Relaxed structures from a DFT study of these cases:
- an O vacancy with added N near the interface of amorphous HfO2 on amorphous In2O3
- an O vacancy near the interface of amorphous HfO2 on amorphous In2O3

They can include metastable forms and reference structures, such as a clean host or a free molecule. Learned potentials proposed many of the starting structures, and made any amorphous part.

A periodic cell (Hf40In52NO157, charge +5), relaxed in HSE06:
250
Lattice="11 0 0 0 11 0 0 0 26.2338" pbc="T T T"
O 6.069 9.597 0.062
Hf 5.366 5.602 0.153
O 3.573 6.462 0.321
Hf 7.605 8.15 0.311
O 9.529 7.23 0.365
O 0.989 0.801 0.524
O 10.84 4.491 0.459
In 9.765 0.161 0.737
O 7.685 0.859 0.808
In 1.616 5.619 0.826
O 2.584 3.652 0.928
O 2.773 9.815 1.124
In 0.67 2.788 1.294
In 5.647 0.375 1.386
O 6.049 7.346 1.472
In 3.841 8.132 1.512
O 3.719 1.336 1.559
O 8.622 9.363 1.696
O 9.834 1.939 1.935
In 10.712 8.339 1.91
In 7.876 2.889 2.014
O 5.377 4.747 1.974
O 1.665 7.431 2.083
In 2.074 0.222 2.492
O 6.032 2.1 2.597
In 4.143 3.147 2.635
O 0.947 4.943 2.852
O 0.175 10.177 2.998
O 8.079 4.761 3.059
O 1.255 2.025 3.232
O 5.523 10.289 3.223
In 6.118 6.152 3.349
In 7.405 9.426 3.348
In 10.018 5.358 3.512
O 4.199 7.498 3.51
O 10.172 7.43 3.744
In 2.223 6.526 3.87
In 10.186 1.602 4.001
O 8.161 2.144 4.09
O 3.414 4.583 4.094
O 7.263 7.628 4.196
O 2.565 10.65 4.519
In 6.207 1.09 4.569
O 4.234 2.103 4.608
In 1.561 3.648 4.564
O 10.424 3.58 4.783
In 4.105 9.157 4.876
In 0.667 9.657 5.005
O 7.771 10.615 4.955
In 7.936 3.889 5.211
O 6.184 5.213 5.3
O 2.136 8.15 5.286
In 8.886 7.569 5.512
O 1.298 5.626 5.562
O 10.613 0.531 5.689
O 9.122 5.548 5.654
In 4.648 3.824 5.785
In 3.112 0.973 6.137
O 4.975 10.789 6.127
O 6.555 2.581 6.175
O 1.723 2.617 6.381
O 10.225 8.952 6.412
O 4.508 8.037 6.651
In 8.887 10.614 6.669
In 10.751 4.856 6.776
In 2.554 6.82 6.966
O 7.503 7.917 7.034
In 5.89 6.45 7.142
O 4.069 5.31 7.195
O 4.127 2.439 7.435
In 0.262 1.653 7.568
O 1.787 10.99 7.641
O 9.808 3.22 7.713
In 5.964 1.521 7.867
In 5.566 9.496 7.861
O 1.447 5.075 8.107
O 7.3 10.841 8.064
O 9.999 0.18 8.407
O 9.785 6.12 8.418
O 1.481 7.791 8.435
In 2.882 3.698 8.517
In 0.354 9.492 8.542
O 7.134 5.264 8.565
O 4.609 0.068 8.977
In 8.123 7.372 8.964
O 5.919 7.817 9.048
In 8.973 4.295 9.29
O 1.472 2.222 9.368
In 0.572 6.241 9.531
In 2.629 0.43 9.633
O 9.566 8.873 9.628
O 6.502 2.338 9.67
In 8.53 10.793 10.031
O 4.017 4.307 10.075
In 6.034 4.366 10.115
O 1.332 10.018 10.437
O 10.653 4.572 10.518
O 6.556 10.074 10.818
In 5.479 0.906 10.868
O 9.653 1.399 11.108
O 7.923 7.304 11.072
In 5.653 7.998 11.112
In 0.418 2.729 11.152
O 7.934 4.216 11.188
O 3.572 7.413 11.235
O 3.527 1.19 11.386
O 0.571 7.081 11.398
O 5.776 5.873 11.603
In 9.717 8.196 11.692
In 1.997 8.6 11.793
In 3.715 5.402 11.886
O 1.944 4.225 11.986
O 8.82 10.041 12.141
In 8.339 2.57 12.422
O 6.715 1.267 12.469
In 7.676 5.85 12.583
In 0.236 5.341 12.707
In 10.411 0.098 12.911
O 1.036 1.47 12.864
In 3.013 2.449 13.029
O 10.294 3.526 13.002
O 4.612 3.719 13.042
O 5.738 8.684 13.145
In 6.993 10.314 13.1
O 9.552 6.674 13.239
O 0.087 9.089 13.187
O 3.018 9.088 13.522
O 9.214 1.44 14.06
O 3.979 6.086 14.109
O 7.313 3.544 14.153
O 6.757 6.115 14.402
O 0.845 6.333 14.509
O 3.605 1.102 14.608
O 1.646 3.731 14.573
Hf 4.45 8.077 14.641
In 2.156 10.554 14.605
Hf 0.115 2.53 14.683
Hf 5.503 4.392 14.687
Hf 10.397 7.789 14.863
O 6.848 0.236 15.107
O 8.543 8.719 15.052
O 0.385 0.442 15.16
Hf 2.447 5.493 15.436
Hf 7.931 2.191 15.578
O 9.702 3.503 15.747
O 0.978 8.839 15.671
O 3.771 3.959 15.875
O 5.96 8.38 15.918
Hf 4.905 0.628 16.124
O 3.641 9.813 16.062
O 5.917 2.555 16.196
O 9.336 6.414 16.208
Hf 7.253 6.932 16.232
O 3.198 7.236 16.201
Hf 7.997 10.034 16.478
O 5.866 5.415 16.555
O 9 0.826 16.694
O 0.957 2.221 16.813
Hf 2.173 8.65 17.136
Hf 10.953 0.473 17.227
O 9.996 9.628 17.166
Hf 9.372 4.697 17.298
Hf 2.697 3.082 17.369
O 1.88 5.043 17.442
O 8.011 3.201 17.496
O 6.175 10.7 17.48
O 3.657 1.174 17.637
O 7.761 8.387 17.801
Hf 6.251 4.041 17.898
O 0.495 7.565 18.112
O 1.599 10.415 18.14
O 7.666 5.632 18.23
O 4.436 3.481 18.486
O 10.68 4.484 18.763
O 2.969 7.357 18.907
Hf 9.809 8.633 18.898
O 10.554 1.369 19.104
N 3.783 6.413 19.065
Hf 6.411 9.554 19.073
Hf 1.048 6.003 19.229
O 8.3 10.289 19.163
Hf 2.987 0.279 19.422
O 2.185 2.688 19.442
O 3.227 5.501 19.695
O 5.929 7.763 19.739
O 4.383 9.915 19.702
O 9.187 7.019 19.908
O 6.244 4.331 20.082
Hf 0.297 2.978 20.18
Hf 7.226 6.275 20.239
O 10.508 9.812 20.349
Hf 9.191 0.557 20.398
Hf 4.275 3.446 20.474
O 7.311 1.539 20.715
O 0.65 7.399 20.736
O 4.054 1.447 20.778
O 0.525 4.859 21.052
O 6.576 9.915 21.189
O 1.959 10.708 21.18
O 9.639 2.456 21.318
O 8.542 5.058 21.364
Hf 4.915 8.391 21.604
Hf 5.781 0.732 21.822
Hf 7.58 3.379 21.83
O 5.621 6.519 21.782
Hf 0.977 9.019 21.845
O 3.272 4.387 21.868
Hf 9.964 6.512 21.891
O 1.126 2.356 21.999
O 7.928 7.54 21.998
O 5.518 2.796 22.198
O 3.032 8.025 22.233
O 9.242 0.043 22.341
O 10.097 8.489 22.722
O 4.275 10.649 22.679
Hf 2.513 0.965 22.854
Hf 8.058 9.451 22.863
Hf 1.398 4.364 22.967
O 0.591 6.292 23.213
Hf 10.236 1.675 23.341
O 6.662 4.646 23.267
O 5.962 8.641 23.398
O 8.271 2.577 23.503
Hf 4.554 4.354 23.549
O 6.776 0.17 23.572
Hf 6.852 6.592 23.56
O 0.843 0.424 23.789
O 3.074 2.711 23.789
O 9.132 6.195 23.915
O 1.254 8.859 23.93
O 10.813 3.538 23.982
O 2.681 5.162 24.26
O 4.861 6.286 24.281
Hf 2.711 7.213 24.261
Hf 5.016 10.207 24.649
O 8.353 8.752 24.702
O 3.183 0.367 24.818
Hf 10.464 7.785 24.783
O 9.379 0.958 25.05
O 3.548 8.852 25.127
Hf 7.454 1.682 25.177
In 9.394 4.606 25.262
O 4.986 3.833 25.459
O 5.468 1.115 25.555
O 7.077 6.387 25.598
O 1.166 7.075 25.63
Hf 1.737 10.148 25.571
In 3.571 2.261 25.846
O 7.912 3.447 26.146
O 10.843 9.46 26.171

A periodic cell (Hf40In52O158), relaxed in r2SCAN:
250
Lattice="11 0 0 0 11 0 0 0 26.2338" pbc="T T T"
Hf 5.36 5.583 0.17
O 9.522 7.117 0.246
O 3.589 6.485 0.293
Hf 7.588 8.105 0.272
O 0.973 0.802 0.442
O 10.86 4.513 0.421
In 9.756 0.146 0.708
O 7.673 0.809 0.743
In 1.635 5.629 0.816
O 2.602 3.646 0.924
O 2.687 9.772 1.051
In 0.66 2.796 1.278
In 5.651 0.309 1.37
O 6.085 7.29 1.435
O 3.705 1.269 1.529
In 3.854 8.148 1.551
O 8.64 9.281 1.615
O 9.806 1.957 1.873
O 5.378 4.692 1.949
In 10.717 8.321 1.871
In 7.843 2.897 2.01
O 1.676 7.426 2.087
In 2.069 0.184 2.474
O 6.014 2.05 2.557
In 4.122 3.092 2.64
O 0.948 4.915 2.84
O 0.117 10.215 2.934
O 8.057 4.775 3.028
O 1.252 2.002 3.198
O 5.475 10.181 3.183
In 7.416 9.38 3.31
In 6.154 6.068 3.373
In 10.007 5.365 3.521
O 4.238 7.376 3.503
O 10.179 7.469 3.739
In 10.166 1.519 3.944
In 2.252 6.467 3.873
O 8.137 2.103 4.058
O 3.42 4.523 4.114
O 7.235 7.6 4.215
O 2.56 10.599 4.486
In 6.225 1.031 4.577
O 4.258 2.029 4.599
In 1.523 3.613 4.573
O 10.368 3.524 4.745
In 4.142 9.091 4.852
O 7.801 10.56 4.939
In 0.658 9.6 4.966
In 8.027 3.801 5.308
O 6.236 5.136 5.338
O 2.156 8.106 5.272
In 8.872 7.595 5.524
O 1.274 5.588 5.565
O 9.141 5.563 5.632
O 10.641 0.5 5.666
In 4.676 3.757 5.792
In 3.132 0.903 6.134
O 4.999 10.72 6.119
O 6.592 2.51 6.206
O 1.769 2.595 6.373
O 10.271 8.915 6.458
O 4.521 7.958 6.652
In 8.913 10.592 6.67
In 10.73 4.897 6.836
In 2.578 6.786 6.976
O 7.5 7.925 7.067
O 4.075 5.235 7.219
In 5.918 6.381 7.169
O 4.149 2.376 7.45
In 0.285 1.654 7.542
O 9.771 3.192 7.634
O 1.821 10.962 7.634
In 5.613 9.441 7.844
In 5.99 1.501 7.936
O 1.453 5.065 8.136
O 7.331 10.828 8.084
O 10.05 0.18 8.392
In 2.915 3.686 8.511
O 9.784 6.042 8.47
O 1.547 7.782 8.474
In 0.372 9.466 8.523
O 7.167 5.223 8.601
O 4.657 0.017 9.026
In 8.145 7.312 9.006
O 5.929 7.763 9.073
O 1.497 2.226 9.361
In 8.997 4.061 9.404
In 2.652 0.412 9.632
In 0.577 6.255 9.563
O 9.578 8.856 9.607
O 6.495 2.358 9.747
In 8.58 10.917 9.985
O 4.006 4.314 10.12
In 6.041 4.405 10.18
O 1.277 10.063 10.469
O 10.682 4.615 10.603
O 9.436 1.872 10.72
In 5.498 0.886 10.944
O 6.604 10.07 10.918
In 0.42 2.726 11.147
O 7.917 7.403 11.147
In 5.672 8.06 11.129
O 3.597 7.465 11.216
O 7.91 4.317 11.3
O 3.519 1.143 11.445
O 0.604 7.119 11.443
O 5.759 5.928 11.679
In 9.758 8.27 11.686
In 2.041 8.658 11.797
In 3.689 5.452 11.89
O 1.956 4.24 12.111
O 8.99 10.241 12.052
In 8.331 2.611 12.44
O 6.728 1.277 12.569
In 0.201 5.395 12.731
In 7.676 5.951 12.655
O 0.994 1.525 12.893
In 3.021 2.456 13.028
O 10.273 3.582 13.103
O 4.656 3.711 13.052
In 7.144 10.302 13.129
In 10.516 0.029 13.157
O 5.832 8.683 13.216
O 9.552 6.753 13.314
O 0.136 9.024 13.282
O 3.104 9.029 13.581
O 9.204 1.469 14.097
O 3.988 6.091 14.116
O 7.32 3.594 14.256
O 6.699 6.19 14.489
O 0.824 6.356 14.606
O 3.608 1.13 14.651
Hf 0.1 2.566 14.721
O 1.647 3.735 14.733
Hf 5.488 4.424 14.686
Hf 4.556 8.052 14.653
In 2.221 10.51 14.653
Hf 10.42 7.875 14.946
O 8.634 9.004 14.872
O 6.856 0.294 15.158
O 0.403 0.433 15.19
Hf 2.454 5.542 15.462
Hf 7.929 2.208 15.628
O 1.077 8.847 15.724
O 9.709 3.539 15.822
O 3.807 3.971 15.858
O 6.053 8.44 15.973
Hf 4.931 0.628 16.131
O 3.717 9.821 16.131
O 9.263 6.473 16.249
O 5.923 2.557 16.282
O 3.292 7.232 16.251
Hf 7.194 6.884 16.367
Hf 8.006 10.039 16.474
O 5.791 5.418 16.626
O 9.025 0.825 16.716
O 0.921 2.184 16.843
O 10.025 9.552 17.075
Hf 2.275 8.627 17.217
Hf 10.959 0.433 17.252
Hf 2.668 3.088 17.282
Hf 9.375 4.74 17.351
O 1.886 5.018 17.427
O 6.177 10.727 17.503
O 3.652 1.192 17.618
O 8.022 3.223 17.572
O 7.805 8.379 17.808
Hf 6.207 4.008 17.917
O 0.518 7.536 18.09
O 7.617 5.647 18.247
O 1.619 10.415 18.192
O 4.373 3.459 18.498
O 10.718 4.526 18.775
O 3.808 6.338 18.849
Hf 9.865 8.589 18.859
O 2.947 7.497 18.992
O 8.361 10.35 19.014
O 10.529 1.369 19.1
Hf 6.476 9.617 19.09
Hf 1.233 6.026 19.266
Hf 2.932 0.459 19.418
O 2.096 2.55 19.366
O 5.862 7.835 19.68
O 3.2 5.473 19.846
O 9.111 7.067 19.887
O 4.601 10.327 19.868
O 6.188 4.362 20.075
Hf 0.265 3.002 20.163
Hf 7.158 6.319 20.236
O 10.481 9.819 20.314
Hf 9.152 0.566 20.367
Hf 4.238 3.58 20.487
O 7.255 1.545 20.617
O 0.588 7.417 20.705
O 3.84 1.588 20.933
O 0.541 4.877 21.06
O 1.937 10.7 21.135
O 6.73 9.917 21.167
O 9.593 2.474 21.272
O 8.509 5.047 21.28
Hf 5.668 0.685 21.648
Hf 4.845 8.392 21.555
O 5.58 6.539 21.724
Hf 7.541 3.363 21.792
Hf 9.922 6.505 21.838
Hf 0.945 9.037 21.809
O 3.211 4.393 21.936
O 1.083 2.381 21.985
O 7.892 7.528 21.959
O 5.508 2.769 22.166
O 2.996 8.001 22.193
O 9.237 0.061 22.309
O 4.244 10.589 22.616
O 10.063 8.502 22.673
Hf 2.507 0.981 22.806
Hf 8.039 9.476 22.82
Hf 1.347 4.372 23.003
O 6.616 4.668 23.192
O 0.542 6.305 23.217
Hf 10.212 1.7 23.319
O 5.918 8.629 23.326
O 6.723 0.179 23.471
O 8.228 2.569 23.453
Hf 6.823 6.613 23.534
Hf 4.527 4.334 23.57
O 0.811 0.425 23.719
O 3.029 2.707 23.801
O 9.082 6.189 23.816
O 1.244 8.858 23.867
O 10.748 3.559 23.981
O 4.831 6.28 24.242
Hf 2.712 7.215 24.248
O 2.637 5.155 24.309
O 8.294 8.683 24.637
Hf 5.011 10.21 24.584
O 3.166 0.349 24.747
Hf 10.457 7.765 24.718
O 9.348 0.938 24.993
Hf 7.423 1.676 25.137
O 3.549 8.855 25.055
In 9.316 4.734 25.342
O 4.984 3.808 25.448
O 5.448 1.089 25.521
Hf 1.706 10.142 25.518
O 7.087 6.3 25.555
O 1.179 7.121 25.613
In 3.54 2.223 25.845
O 7.866 3.434 26.109
O 10.796 9.436 26.07
O 6.087 9.537 26.188
